DFT results

1. Hf2Si2O5N2 glass, reaction Hf-N + NH3 → Hf-NH2 + H-N of one molecule with one Hf-N bond, at one 2.01 Å bond picked for a low transition state and for a low product, with the attacked Hf bonded to 4 O and 2 N, and the leaving N to 2 Si and 1 Hf at angles of 121° and 138° to the bond, at the transition state: r²SCAN+rVV10 (remark: a learned potential made the glass; other bonds change too; the attacked bond doesn't fully break; a higher saddle may lie on the way) QTAIM charge of the attacked Hf center 2.60 e, AIM charge on the departing nitrogen atom -1.97 e, QTAIM charge of the molecule's N atom -1.40 e, partial charge (Bader) on the transferred H 0.44 e
2. rock-salt MgO, arsenic hopping between interstitial positions, path: the lowest for long-range travel, charge +3: r²SCAN (remark: not checked against measurements) migration barrier at a hydrostatic volumetric strain of -1.5% 1.967 eV, migration barrier at a hydrostatic volumetric strain of +1.5% 1.838 eV, E_m at -2% biaxial (001) in-plane strain, most favourable orientation 1.758 eV, E_m at +2% biaxial (001) in-plane strain, most favourable orientation 1.433 eV, E_m under [110] uniaxial stress at -1% strain (most favourable orientation) 1.912 eV, E_m under [110] uniaxial stress at +1% strain (most favourable orientation) 1.781 eV
3. HMe-amd adsorbed on Si-terminated NiSi2(111), HMe-amd: N,N'-dimethylacetamidine: optB88-vdW//rev-vdW-DF2 (remark: the same calculation in rev-vdW-DF2 missed its lab check on binding energies) ΔG_ads (harmonic approximation, 200 °C, 10 Pa) -0.08 eV, ΔG_ads (harmonic approximation, 300 °C, 10 Pa) 0.20 eV, ΔG_ads (harmonic approximation, 400 °C, 10 Pa) 0.48 eV
4. B2 RuAl [Pm-3m], (111) top surface, current in that plane and perpendicular to [10-1], single crystal with fully diffuse surfaces: r²SCAN + a Boltzmann size-effect model (remark: not checked against measurements; its bulk resistivity comes from a calculation that missed its lab check) electrical resistivity at T = 295 K for a square cross-section interconnect line with 5 nm width 18.6 uOhm cm, electrical resistivity at T = 295 K for a square cross-section interconnect line with 10 nm width 12.5 uOhm cm, electrical resistivity at T = 295 K for a square cross-section interconnect line with 20 nm width 9.44 uOhm cm
5. aqueous equilibrium [HfCl(H2O)7]³⁺ + Cl⁻ ⇌ [HfCl2(H2O)5]²⁺ + 2 H2O: ωB97M-V/C-PCM//B3LYP-D4 with no outer waters (remark: the same calculation in ωB97M-V/SMD missed its lab check) log stability constant (log₁₀ K) at 25 °C 9.4
6. surface step CH2C(CH2)CH2O* + O* → CH2C(CH)CH2O* + OH* on the (10-15) face of ruthenium: optB88-vdW//rev-vdW-DF2 (remark: not checked against measurements) reaction energy with each species adsorbed separately 0.43 eV
7. InGaZnO4 (amorphous, low density, 4.75 g/cm³), Ga atom (neighbours O at 1.84, 1.85, 1.85 and 1.91 Å; nearest metal Ga at 3.06 Å; 4.77 Å from the defect) at an O vacancy (charge +1; the missing O was bonded to 1 In and 1 Ga; nearest metals Ga at 1.9 Å, In at 1.9 Å, In at 3.2 Å, Zn at 3.5 Å and Zn at 3.9 Å): LAK on r²SCAN geometries (remark: not checked against measurements; a learned potential made the glass; the isotropic part lacks core polarization; this form is never the stable one in HSE06) isotropic average Tr(A)/3 of the ⁶⁹Ga hyperfine tensor 17.2 MHz, principal ⁶⁹Ga hyperfine coupling constant of smallest magnitude 14.5 MHz, intermediate-magnitude principal value of the ⁶⁹Ga hyperfine tensor 14.7 MHz, largest-magnitude ⁶⁹Ga A-tensor principal component 22.3 MHz
8. isolated system of one neutral aluminum atom and one neutral copper atom, lowest electronic state found, head-on collision, by centre-of-mass energy: scalar-relativistic r²SCAN (remark: not checked against measurements) internuclear separation at closest approach for E = 1000 eV 0.4515 angstrom, internuclear separation at closest approach for E = 3000 eV 0.2994 angstrom
9. isolated system of one neutral neon atom and one neutral zirconium atom, lowest electronic state found, head-on collision, by centre-of-mass energy: scalar-relativistic MP2 (remark: not checked against measurements) internuclear separation at closest approach for E = 1 eV 2.087 angstrom, internuclear separation at closest approach for E = 3 eV 1.762 angstrom, internuclear separation at closest approach for E = 10 eV 1.466 angstrom, internuclear separation at closest approach for E = 30 eV 1.198 angstrom, internuclear separation at closest approach for E = 300 eV 0.681 angstrom, internuclear separation at closest approach for E = 1000 eV 0.4675 angstrom
10. hexagonal InN, F_i, with chemical potentials relative to the elements of -3.76 eV for F: r²SCAN with HSE06 band edges + a hydrogenic model with r²SCAN's band mass (remark: an unsure finite-size correction; a lower state may be missing; not checked against measurements) defect formation energy at the valence band maximum (q = 0) 3.18 eV
11. YAG (Y3Al5O12) [Ia-3d], C_i: DD-RSH-CAM (remark: a lower state may be missing; this method missed its lab check) most positive stable charge state 4 e, lower limit of the stable charge states -2 e
12. subsurface C interstitial in Rh(111), 1.8 C atoms/nm², most stable site up to 2.15 Å deep: rev-vdW-DF2 (remark: this method missed its lab check on pure metals) C absorption energy relative to CH4(g) − 2 H2(g) (negative if exothermic) 1.63 eV, relative energy (on-surface carbon taken as zero) 0.25 eV
13. transition state of the first step of aqueous silicon–nitrogen bond cleavage by OH⁻ in the silicon nitride model compound SiF3–NHSiH3, 3 further explicit waters, etchant at 1 mol/L, associative path; at this point: Si-O forms and H transfer: ωB97M-V/SMD//B3LYP-D4 Si-N Wiberg bond order (bond to the leaving group) 0.88, net atomic charge of the silicon centre from intrinsic atomic orbitals 2.04 e, charge of the departing N atom in the intrinsic atomic orbital basis -1.24 e, Wiberg bond index (WBI) for the incipient Si–O bond 0.07
14. clean W(110), tetrakis(ethylmethylamido)hafnium adsorbed, 1.13 nm² cell: r²SCAN+rVV10 (remark: crowded by its periodic images) molecular ΔE_ads (negative for binding) -3.84 eV
15. Ti-alloyed polar Pca2₁ Hf0.5Zr0.5O2 with Ti on 6.25% of cation sites, clamped to the polar phase's (111) plane at -3% biaxial strain, in its own lowest orientation, one quasi-random Hf15Zr15Ti2O64 cell: GGA-PBEsol (remark: not checked against measurements) energy above the polar Pca2_1 film -0.9 meV per formula unit
16. gaseous Mo(C4H6)⁻, sextet, anion of: (butadiene)molybdenum: ωB97X-D3(BJ) (remark: a ground state's spin is unsure) stockholder (Hirshfeld) charge on Mo -0.28 e, Hirshfeld charge on the butadiene ligand -0.72 e, Mo Hirshfeld spin population 4.69, Hirshfeld spin population on the butadiene ligand 0.31